Relaxed structures from a DFT study of Y on Zr's site in ZrO2 (P21/c)

They can include metastable forms and reference structures, such as a clean host or a free molecule. Learned potentials proposed many of the starting structures, and made any amorphous part.

A periodic cell (O96YZr47, net moment 1 μB), relaxed in HSE06:
144
Lattice="-4.2917 -10.4497 -5.2508 4.2917 -10.4497 5.2508 -11.1685 5.2249 5.2802" pbc="T T T"
Zr -3.399 -10.23 -3.715
O -4.957 -9.1 -2.728
O -4.495 -11.791 -2.5
O -4.497 -6.565 -2.5
O -2.631 -14.769 -1.844
O -7.762 -9.572 -1.824
O -2.627 -9.553 -1.827
O -2.62 -4.334 -1.841
Zr -6.046 -10.671 -1.514
Zr -6.06 -5.441 -1.514
Zr -3.824 -13.275 -1.097
Zr -8.93 -8.096 -1.079
Zr -3.817 -8.053 -1.091
O -2.1 -17.395 -0.791
O -7.238 -12.157 -0.806
O -2.106 -12.169 -0.793
O -7.231 -6.954 -0.781
O -12.443 -6.85 -0.754
O -2.103 -6.941 -0.799
O -0.261 -19.632 -0.086
O -5.377 -14.404 -0.117
O -0.243 -14.413 -0.122
O -10.536 -9.173 -0.107
O -5.38 -9.177 -0.104
O -0.225 -9.177 -0.128
O -10.505 -3.982 -0.092
O -5.381 -3.956 -0.119
O -0.225 -3.954 -0.138
O -4.91 -11.711 0.124
O -10.055 -6.522 0.142
O -4.914 -6.49 0.128
O -3.05 -13.957 0.793
O -8.196 -8.73 0.819
O -3.049 -8.73 0.797
O -13.389 -3.501 0.817
O -8.196 -3.508 0.81
O -3.05 -3.511 0.796
Zr -1.366 -18.072 1.122
Zr -6.494 -12.832 1.101
Zr -1.342 -12.839 1.102
Zr -11.657 -7.603 1.126
Zr -6.478 -7.613 1.114
Zr -1.341 -7.612 1.101
Zr -11.655 -2.415 1.115
Zr -6.49 -2.393 1.121
Zr -1.345 -2.389 1.099
Zr -4.238 -15.45 1.524
Zr 0.899 -15.449 1.534
Zr -9.404 -10.221 1.546
Zr -4.242 -10.227 1.537
Zr 0.904 -10.226 1.52
Zr -4.248 -5.003 1.536
Zr 0.901 -5 1.514
Zr -4.246 0.207 1.53
Zr -9.394 -4.997 1.555
O -2.521 -16.549 1.831
O -7.671 -11.303 1.83
O -2.535 -11.349 1.836
O -7.689 -6.121 1.844
O -2.533 -6.121 1.844
O -2.525 -0.888 1.827
O -12.855 -6.121 1.87
O -7.697 -0.905 1.859
O -5.817 -14.35 2.527
O -0.659 -14.327 2.509
O -10.978 -9.088 2.523
O -5.814 -9.11 2.523
O -0.662 -9.102 2.497
O -10.98 -3.881 2.52
O -5.806 -3.885 2.501
O -0.663 -3.879 2.498
O -5.804 1.329 2.514
O -5.353 -6.57 2.738
O -0.203 -6.565 2.75
O -5.24 -17.046 2.78
O -5.355 -11.799 2.764
O -0.205 -11.792 2.751
O -10.522 -11.749 2.776
O -10.524 -6.56 2.764
O -10.517 -1.351 2.767
O -5.361 -1.341 2.767
O -3.481 -14.777 3.428
O -3.474 -9.557 3.418
O 1.655 -9.563 3.425
O -8.647 -4.323 3.431
O -3.49 -4.336 3.443
O -8.627 0.925 3.423
O -8.531 -14.727 3.548
O -8.653 -9.571 3.454
Zr -6.93 -10.68 3.73
Zr -1.77 -10.674 3.728
Zr -12.108 -10.65 3.742
Zr -6.931 -5.452 3.733
Zr -1.777 -5.45 3.736
Zr -12.075 -0.225 3.739
Zr -6.931 -0.22 3.746
Zr -6.768 -15.976 3.757
Zr -12.084 -5.443 3.755
Zr 0.474 -8.058 4.147
Zr -4.67 -13.28 4.17
Zr 0.474 -13.284 4.156
Zr -9.942 -13.198 4.222
Zr -9.849 -8.057 4.169
Zr -4.692 -8.067 4.16
Zr -9.83 -2.828 4.177
Zr -4.675 -2.825 4.178
Zr -9.842 2.39 4.167
O -8.127 -12.234 4.423
O -2.967 -12.162 4.475
O 2.18 -12.171 4.456
O -8.175 -6.93 4.471
O -2.983 -6.932 4.482
O -8.137 -1.696 4.492
O -6.254 -9.216 5.141
O -1.075 -9.197 5.122
O -6.29 -3.924 5.094
O -5.856 -6.585 5.304
O -10.95 -11.723 5.402
O -5.812 -11.741 5.387
O -0.633 -11.73 5.386
O -10.954 -6.493 5.401
O -0.634 -6.496 5.376
O -10.948 -1.263 5.398
O -5.796 -1.258 5.399
O -10.95 3.962 5.408
O -3.915 -8.751 6.041
O -9.088 -8.734 6.067
O 1.223 -8.719 6.062
O -9.067 -3.502 6.074
O -3.895 -3.41 6.064
O -9.061 1.721 6.056
Zr -7.381 -7.631 6.36
Zr -2.187 -7.64 6.358
Zr -7.348 -2.399 6.379
Y -5.109 -5.076 6.746
Zr -5.115 -10.235 6.785
O -8.552 -11.352 7.082
O -8.548 -6.105 7.098
O -8.559 -0.893 7.108
O -3.27 -6.184 7.179
O -6.68 -9.131 7.762
O -6.688 -3.827 7.873
O -6.274 -6.616 8.047
Zr -7.796 -5.444 9.005

A periodic cell (O96YZr47, charge +1, net moment 2 μB), relaxed in HSE06:
144
Lattice="-4.2917 -10.4497 -5.2508 4.2917 -10.4497 5.2508 -11.1685 5.2249 5.2802" pbc="T T T"
Zr -3.366 -10.256 -3.724
O -4.927 -9.134 -2.738
O -4.493 -11.797 -2.488
O -4.401 -6.585 -2.508
O -2.603 -14.758 -1.844
O -2.595 -9.564 -1.835
O -7.76 -9.51 -1.847
O -2.623 -4.321 -1.84
Zr -6.071 -10.678 -1.511
Zr -5.828 -5.442 -1.483
Zr -3.806 -13.287 -1.08
Zr -9.041 -8.088 -1.13
Zr -3.767 -8.098 -1.094
O -7.352 -6.752 -0.902
O -7.278 -12.138 -0.758
O -2.091 -12.147 -0.796
O -12.426 -6.943 -0.766
O -2.095 -6.938 -0.783
O -2.18 -17.278 -0.635
O -5.423 -14.371 -0.157
O -0.228 -19.628 -0.126
O -0.206 -14.406 -0.131
O -10.535 -9.188 -0.123
O -5.387 -9.161 -0.119
O -0.225 -9.175 -0.115
O -10.562 -3.961 -0.066
O -5.322 -3.951 -0.089
O -0.227 -3.953 -0.127
O -4.929 -11.71 0.143
O -10.09 -6.502 0.138
O -4.936 -6.511 0.125
O -2.991 -13.93 0.787
O -8.183 -8.702 0.752
O -3.044 -8.735 0.798
O -13.372 -3.503 0.827
O -8.214 -3.522 0.779
O -3.019 -3.509 0.802
Zr -1.29 -18.149 1.098
Zr -6.489 -12.846 1.121
Zr -1.334 -12.831 1.082
Zr -6.464 -7.651 1.143
Zr -11.652 -7.621 1.12
Zr -1.323 -7.614 1.109
Zr -11.665 -2.408 1.147
Zr -6.499 -2.405 1.108
Zr -1.32 -2.392 1.122
Y -4.281 -15.522 1.504
Zr 0.945 -15.451 1.499
Zr -9.395 -10.219 1.529
Zr -4.235 -10.234 1.537
Zr 0.916 -10.219 1.526
Zr -9.404 -5.016 1.537
Zr 0.909 -5.007 1.53
Zr -4.243 0.208 1.527
Zr -4.224 -4.987 1.56
O -7.694 -11.335 1.847
O -2.521 -11.326 1.829
O -7.672 -6.131 1.793
O -2.54 -6.13 1.846
O -7.705 -0.921 1.837
O -12.832 -6.13 1.862
O -2.543 -0.919 1.868
O -2.574 -16.851 2.167
O -0.67 -14.373 2.504
O -10.962 -9.108 2.512
O -5.821 -9.088 2.51
O -0.657 -9.114 2.514
O -10.965 -3.885 2.54
O -5.817 -3.884 2.509
O -0.645 -3.892 2.499
O -5.823 1.308 2.5
O -5.816 -14.281 2.615
O -0.201 -6.572 2.739
O -5.456 -17.078 2.779
O -10.507 -11.779 2.775
O -0.197 -11.805 2.755
O -5.369 -11.747 2.77
O -10.501 -6.567 2.764
O -5.364 -6.57 2.753
O -5.366 -1.353 2.76
O -10.516 -1.345 2.775
O -8.654 -14.782 3.444
O -3.491 -9.566 3.433
O -8.628 -9.527 3.405
O 1.708 -9.506 3.388
O -8.625 -4.328 3.411
O -3.486 -4.317 3.423
O -8.633 0.896 3.42
O -3.322 -14.679 3.495
Zr -6.95 -15.894 3.748
Zr -6.954 -10.657 3.739
Zr -1.77 -10.677 3.724
Zr -1.774 -5.455 3.731
Zr -6.921 -5.44 3.73
Zr -6.936 -0.241 3.729
Zr -12.081 -10.669 3.764
Zr -12.05 -5.449 3.76
Zr -12.071 -0.217 3.762
Zr -9.823 -13.276 4.164
Zr 0.515 -13.254 4.168
Zr -4.776 -13.197 4.216
Zr -4.688 -8.059 4.166
Zr 0.46 -8.062 4.167
Zr -9.828 -8.045 4.163
Zr -9.829 -2.84 4.173
Zr -4.678 -2.826 4.172
Zr -9.833 2.387 4.172
O -2.975 -12.206 4.433
O -8.118 -12.163 4.485
O 2.189 -12.135 4.482
O -8.116 -6.933 4.465
O -3.026 -6.925 4.469
O -8.131 -1.708 4.49
O -6.256 -9.192 5.145
O -1.086 -9.206 5.132
O -6.24 -3.957 5.137
O -0.711 -6.581 5.308
O -10.947 -11.732 5.401
O -5.796 -11.733 5.397
O -0.651 -11.734 5.381
O -10.921 -6.487 5.391
O -5.798 -6.495 5.387
O -10.936 -1.269 5.401
O -5.799 -1.267 5.394
O -10.932 3.953 5.405
O 1.278 -8.797 6.009
O -9.048 -8.735 6.048
O -9.048 -3.531 6.041
O -3.931 -8.748 6.052
O -3.914 -3.499 6.067
O -9.052 1.69 6.052
Zr -2.242 -7.629 6.35
Zr -7.35 -7.608 6.368
Zr -7.356 -2.39 6.376
Zr -5.123 -10.228 6.805
Zr -5.113 -5.001 6.785
O -8.534 -11.333 7.106
O -8.558 -6.135 7.12
O -3.412 -6.105 7.089
O -8.575 -0.946 7.165
O -6.676 -9.103 7.777
O -6.676 -3.872 7.772
O -6.222 -6.564 8.019
Zr -7.779 -5.441 8.992

A periodic cell (O96YZr47, net moment 1 μB), relaxed in HSE06:
144
Lattice="-4.2917 -10.4497 -5.2508 4.2917 -10.4497 5.2508 -11.1685 5.2249 5.2802" pbc="T T T"
Zr -3.36 -10.245 -3.721
O -4.929 -9.126 -2.74
O -4.49 -11.791 -2.496
O -4.457 -6.557 -2.51
O -2.592 -14.752 -1.865
O -7.77 -9.543 -1.838
O -2.599 -9.535 -1.84
O -2.609 -4.31 -1.844
Zr -6.066 -10.683 -1.511
Zr -5.988 -5.363 -1.477
Zr -3.8 -13.29 -1.088
Zr -9.029 -8.091 -1.124
Zr -3.797 -8.057 -1.103
O -7.293 -6.901 -0.902
O -7.278 -12.142 -0.763
O -2.096 -12.126 -0.799
O -12.424 -6.937 -0.758
O -2.109 -6.92 -0.781
O -2.175 -17.274 -0.636
O -5.423 -14.36 -0.165
O -0.226 -19.626 -0.123
O -0.206 -14.411 -0.13
O -10.538 -9.187 -0.112
O -5.383 -9.16 -0.123
O -0.227 -9.171 -0.118
O -10.533 -3.966 -0.076
O -0.22 -3.951 -0.133
O -5.343 -3.917 -0.086
O -4.928 -11.706 0.134
O -10.082 -6.505 0.144
O -4.961 -6.473 0.127
O -2.975 -13.942 0.732
O -8.192 -8.714 0.775
O -3.049 -8.726 0.787
O -13.356 -3.508 0.817
O -8.208 -3.492 0.828
O -3.018 -3.516 0.793
Zr -1.281 -18.139 1.106
Zr -6.486 -12.847 1.12
Zr -1.341 -12.833 1.081
Zr -11.644 -7.617 1.123
Zr -6.466 -7.648 1.123
Zr -1.333 -7.609 1.107
Zr -11.638 -2.398 1.128
Zr -6.496 -2.379 1.122
Zr -1.319 -2.39 1.114
Y -4.285 -15.482 1.548
Zr 0.928 -15.456 1.52
Zr -9.386 -10.223 1.543
Zr -4.233 -10.232 1.532
Zr 0.911 -10.217 1.528
Zr -9.396 -5.007 1.535
Zr -4.234 -4.986 1.549
Zr 0.911 -5.005 1.524
Zr -4.236 0.212 1.529
O -2.527 -11.339 1.842
O -7.667 -6.121 1.787
O -2.544 -6.129 1.85
O -7.687 -11.343 1.854
O -12.832 -6.126 1.864
O -7.703 -0.904 1.867
O -2.536 -0.922 1.864
O -2.612 -16.864 2.136
O -0.661 -14.353 2.504
O -10.956 -9.109 2.518
O -5.816 -9.1 2.502
O -0.653 -9.1 2.51
O -10.96 -3.879 2.533
O -5.814 -3.886 2.517
O -0.642 -3.89 2.491
O -5.819 1.307 2.501
O -5.879 -14.285 2.585
O -0.2 -6.563 2.742
O -5.464 -17.085 2.788
O -10.511 -11.784 2.779
O -5.342 -11.77 2.763
O -0.196 -11.791 2.761
O -10.502 -6.567 2.768
O -5.364 -6.575 2.753
O -5.367 -1.352 2.767
O -10.511 -1.343 2.776
O -8.661 -14.791 3.446
O -8.622 -9.545 3.422
O -3.477 -9.539 3.415
O 1.706 -9.502 3.393
O -8.63 -4.339 3.427
O -3.484 -4.315 3.422
O -8.632 0.904 3.426
O -3.398 -14.705 3.493
Zr -6.919 -10.681 3.744
Zr -1.77 -10.673 3.736
Zr -6.919 -5.442 3.729
Zr -1.772 -5.45 3.737
Zr -6.935 -0.233 3.739
Zr -6.941 -15.89 3.751
Zr -12.079 -10.668 3.764
Zr -12.056 -5.439 3.757
Zr -12.07 -0.217 3.754
Zr -9.817 -13.28 4.168
Zr -4.67 -13.289 4.173
Zr 0.505 -13.258 4.162
Zr -9.822 -8.056 4.167
Zr -4.684 -8.059 4.16
Zr 0.459 -8.051 4.173
Zr -9.827 -2.841 4.173
Zr -4.678 -2.83 4.173
Zr -9.827 2.39 4.17
O -8.117 -12.167 4.481
O -2.973 -12.126 4.5
O 2.191 -12.138 4.477
O -8.114 -6.939 4.462
O -3.026 -6.914 4.475
O -8.132 -1.707 4.496
O -6.251 -9.184 5.137
O -1.084 -9.195 5.134
O -6.246 -3.958 5.138
O -0.708 -6.571 5.319
O -10.942 -11.735 5.404
O -5.796 -11.721 5.398
O -0.623 -11.721 5.389
O -10.925 -6.486 5.396
O -5.8 -6.492 5.388
O -10.94 -1.27 5.399
O -5.798 -1.268 5.401
O -10.932 3.958 5.404
O -3.923 -8.752 6.044
O 1.282 -8.796 6.013
O -9.053 -3.527 6.045
O -9.054 -8.734 6.056
O -3.922 -3.499 6.065
O -9.048 1.693 6.053
Zr -7.353 -7.613 6.366
Zr -2.235 -7.623 6.354
Zr -7.355 -2.392 6.378
Zr -5.118 -10.233 6.793
Zr -5.113 -5.003 6.787
O -8.54 -11.345 7.11
O -8.558 -6.13 7.118
O -3.421 -6.114 7.094
O -8.574 -0.947 7.162
O -6.672 -9.105 7.769
O -6.677 -3.874 7.773
O -6.226 -6.567 8.019
Zr -7.782 -5.44 8.993

A periodic cell (O96YZr47, charge +1, net moment 2 μB), relaxed in HSE06:
144
Lattice="-4.2917 -10.4497 -5.2508 4.2917 -10.4497 5.2508 -11.1685 5.2249 5.2802" pbc="T T T"
Zr -3.398 -10.232 -3.708
O -4.956 -9.103 -2.721
O -4.494 -11.801 -2.503
O -4.495 -6.576 -2.49
O -2.623 -14.772 -1.853
O -7.76 -9.571 -1.827
O -2.638 -9.56 -1.796
O -2.613 -4.36 -1.836
Zr -6.05 -10.678 -1.528
Zr -6.06 -5.439 -1.514
Zr -3.818 -13.29 -1.106
Zr -8.928 -8.092 -1.08
Zr -3.825 -8.049 -1.082
O -2.097 -17.393 -0.787
O -7.237 -12.166 -0.81
O -2.108 -12.171 -0.79
O -7.227 -6.952 -0.774
O -2.104 -6.964 -0.781
O -12.444 -6.842 -0.752
O -0.262 -19.633 -0.08
O -5.377 -14.412 -0.119
O -0.239 -14.413 -0.128
O -10.527 -9.17 -0.108
O -5.373 -9.195 -0.099
O -0.223 -9.172 -0.123
O -10.497 -3.979 -0.099
O -5.379 -3.958 -0.118
O -0.22 -3.958 -0.136
O -4.91 -11.727 0.111
O -10.055 -6.52 0.137
O -4.913 -6.498 0.139
O -3.047 -13.968 0.782
O -8.184 -8.733 0.818
O -13.389 -3.504 0.821
O -8.183 -3.501 0.79
O -3.04 -3.521 0.8
O -3.062 -8.74 0.886
Zr -1.362 -18.074 1.128
Zr -1.341 -12.853 1.088
Zr -6.506 -12.846 1.095
Zr -11.655 -7.6 1.126
Zr -6.481 -7.611 1.118
Zr -1.332 -7.614 1.113
Zr -11.658 -2.417 1.113
Zr -6.491 -2.383 1.125
Zr -1.332 -2.394 1.099
Zr -4.238 -15.454 1.522
Zr 0.9 -15.459 1.53
Zr -4.265 -10.285 1.486
Zr -9.4 -10.22 1.543
Zr 0.922 -10.222 1.504
Zr -9.399 -4.992 1.543
Zr -4.248 -5 1.54
Zr 0.91 -5.003 1.51
Zr -4.236 0.209 1.537
O -2.522 -16.55 1.836
O -7.653 -11.298 1.83
O -7.695 -6.115 1.839
O -2.53 -6.116 1.841
O -2.52 -0.89 1.822
O -2.522 -11.36 1.856
O -12.855 -6.121 1.878
O -7.706 -0.916 1.872
O -5.816 -14.343 2.526
O -0.651 -14.34 2.507
O -10.971 -9.087 2.52
O -5.753 -9.108 2.547
O -0.668 -9.125 2.506
O -10.983 -3.88 2.518
O -5.809 -3.869 2.502
O -0.66 -3.892 2.499
O -5.803 1.335 2.509
O -0.163 -11.822 2.744
O -0.202 -6.579 2.746
O -5.377 -6.545 2.745
O -5.237 -17.04 2.777
O -5.328 -11.777 2.761
O -10.514 -11.748 2.776
O -10.518 -6.555 2.759
O -10.513 -1.35 2.766
O -5.36 -1.332 2.761
O -3.468 -14.751 3.419
O 1.649 -9.571 3.426
O -3.389 -9.511 3.414
O -8.649 -4.306 3.416
O -8.615 0.947 3.4
O -8.526 -14.729 3.55
O -8.643 -9.563 3.451
O -3.497 -4.347 3.451
Zr -12.101 -10.651 3.74
Zr -6.937 -10.679 3.733
Zr -1.631 -10.737 3.736
Zr -1.777 -5.451 3.727
Zr -6.957 -5.426 3.73
Zr -12.07 -0.238 3.745
Zr -6.931 -0.215 3.746
Zr -6.768 -15.98 3.752
Zr -12.083 -5.442 3.757
Zr -4.668 -13.274 4.167
Zr 0.505 -13.321 4.161
Zr -9.942 -13.2 4.226
Zr -9.849 -8.051 4.164
Zr 0.489 -8.056 4.153
Zr -4.773 -7.98 4.195
Zr -9.833 -2.818 4.177
Zr -4.68 -2.823 4.175
Zr -9.841 2.392 4.168
O -8.125 -12.234 4.421
O 2.195 -12.186 4.453
O -2.987 -12.07 4.481
O -2.994 -6.963 4.451
O -8.17 -6.925 4.475
O -8.14 -1.682 4.499
O -6.273 -9.203 5.147
O -1.053 -9.224 5.123
O -6.293 -3.922 5.097
O -5.858 -6.579 5.315
O -0.608 -11.752 5.377
O -10.947 -11.725 5.405
O -5.815 -11.735 5.382
O -10.952 -6.491 5.395
O -0.651 -6.508 5.371
O -10.947 -1.266 5.397
O -5.791 -1.257 5.396
O -10.945 3.963 5.412
O -3.903 -8.796 5.975
O -9.052 1.715 6.049
O -9.096 -8.731 6.075
O 1.228 -8.714 6.068
O -9.06 -3.503 6.069
O -3.901 -3.411 6.067
Zr -2.185 -7.655 6.347
Zr -7.401 -7.638 6.378
Zr -7.343 -2.393 6.38
Zr -5.121 -10.243 6.788
Y -5.115 -5.068 6.759
O -8.551 -11.36 7.087
O -8.543 -6.098 7.097
O -8.556 -0.898 7.112
O -3.278 -6.209 7.166
O -6.683 -9.138 7.768
O -6.688 -3.825 7.88
O -6.278 -6.619 8.05
Zr -7.793 -5.442 9.013

A periodic cell (O96YZr47, charge -1), relaxed in HSE06:
144
Lattice="-4.2917 -10.4497 -5.2508 4.2917 -10.4497 5.2508 -11.1685 5.2249 5.2802" pbc="T T T"
Zr -3.385 -10.227 -3.722
O -4.947 -9.1 -2.736
O -4.492 -11.795 -2.499
O -4.489 -6.569 -2.498
O -2.619 -14.789 -1.828
O -2.627 -9.567 -1.818
O -7.763 -9.547 -1.829
O -2.618 -4.333 -1.833
Zr -6.048 -10.664 -1.52
Zr -6.055 -5.446 -1.521
Zr -3.814 -13.289 -1.096
Zr -8.956 -8.06 -1.087
Zr -3.812 -8.059 -1.092
O -2.098 -17.403 -0.794
O -2.1 -12.178 -0.798
O -7.236 -12.141 -0.814
O -12.419 -6.95 -0.76
O -7.24 -6.941 -0.778
O -2.1 -6.947 -0.793
O -0.23 -19.641 -0.096
O -5.374 -14.411 -0.118
O -0.235 -14.411 -0.128
O -10.531 -9.175 -0.107
O -5.378 -9.176 -0.109
O -0.229 -9.182 -0.128
O -5.372 -3.958 -0.124
O -0.228 -3.959 -0.127
O -10.516 -3.95 -0.092
O -4.909 -11.713 0.127
O -10.083 -6.494 0.146
O -4.915 -6.494 0.126
O -3.051 -13.958 0.798
O -8.198 -8.726 0.809
O -3.049 -8.731 0.801
O -8.189 -3.517 0.804
O -3.045 -3.509 0.798
O -13.373 -3.485 0.853
Zr -1.336 -18.068 1.104
Zr -6.495 -12.835 1.097
Zr -1.341 -12.846 1.1
Zr -11.65 -7.616 1.119
Zr -6.485 -7.611 1.112
Zr -1.337 -7.617 1.103
Zr -11.647 -2.393 1.124
Zr -6.486 -2.393 1.114
Zr -1.335 -2.389 1.102
Zr -4.247 -15.459 1.542
Zr 0.905 -15.46 1.523
Zr -9.397 -10.226 1.543
Zr -4.245 -10.229 1.54
Zr 0.907 -10.231 1.522
Zr -9.401 -4.998 1.544
Zr -4.243 -5.003 1.531
Zr 0.912 -5.009 1.529
Zr -4.24 0.217 1.534
O -2.518 -16.561 1.833
O -7.671 -11.317 1.841
O -2.532 -11.347 1.834
O -7.691 -6.124 1.848
O -2.528 -6.123 1.84
O -2.522 -0.884 1.826
O -12.843 -6.118 1.858
O -7.687 -0.907 1.855
O -5.796 -14.328 2.52
O -0.652 -14.334 2.5
O -10.97 -9.108 2.521
O -5.805 -9.098 2.519
O -0.662 -9.107 2.499
O -10.973 -3.888 2.525
O -5.801 -3.884 2.494
O -0.653 -3.884 2.504
O -5.807 1.338 2.516
O -5.35 -6.562 2.74
O -5.276 -17.022 2.781
O -10.491 -11.778 2.769
O -5.351 -11.785 2.77
O -0.207 -11.799 2.751
O -10.52 -6.57 2.768
O -0.203 -6.573 2.755
O -10.513 -1.356 2.772
O -5.355 -1.336 2.76
O -3.465 -14.771 3.426
O -3.474 -9.559 3.426
O 1.649 -9.575 3.429
O -8.635 -9.546 3.435
O -8.643 -4.325 3.43
O -3.478 -4.334 3.425
O -8.633 0.897 3.432
O -8.595 -14.756 3.531
Zr -12.071 -10.682 3.749
Zr -6.926 -10.679 3.744
Zr -1.768 -10.675 3.731
Zr -6.927 -5.451 3.739
Zr -1.772 -5.453 3.737
Zr -12.073 -0.225 3.748
Zr -6.924 -0.226 3.747
Zr -6.915 -15.904 3.752
Zr -12.078 -5.449 3.753
Zr -9.83 -13.3 4.177
Zr -4.674 -13.284 4.165
Zr 0.482 -13.285 4.154
Zr -9.841 -8.061 4.167
Zr -4.689 -8.058 4.165
Zr 0.48 -8.065 4.153
Zr -9.827 -2.835 4.177
Zr -4.666 -2.83 4.169
Zr -9.838 2.379 4.173
O -8.121 -12.152 4.491
O -2.96 -12.166 4.471
O 2.185 -12.171 4.462
O -8.173 -6.922 4.479
O -2.974 -6.936 4.476
O -8.134 -1.701 4.486
O -6.248 -9.209 5.144
O -1.073 -9.198 5.128
O -6.288 -3.917 5.085
O -5.85 -6.579 5.313
O -10.946 -11.719 5.403
O -5.779 -11.732 5.396
O -0.629 -11.728 5.385
O -10.953 -6.495 5.403
O -0.63 -6.5 5.38
O -10.944 -1.269 5.405
O -5.791 -1.257 5.39
O -10.942 3.953 5.412
O -3.881 -3.415 6.015
O -9.077 -8.743 6.062
O -3.912 -8.743 6.051
O 1.24 -8.726 6.054
O -9.074 -3.505 6.072
O -9.067 1.708 6.076
Zr -7.372 -7.63 6.364
Zr -2.182 -7.625 6.372
Zr -7.342 -2.404 6.378
Zr -5.105 -10.233 6.788
Y -5.111 -5.043 6.787
O -8.549 -11.344 7.113
O -8.558 -6.117 7.101
O -8.548 -0.904 7.115
O -3.284 -6.169 7.152
O -6.677 -9.142 7.764
O -6.748 -3.837 7.841
O -6.288 -6.637 8.049
Zr -7.784 -5.443 9.004
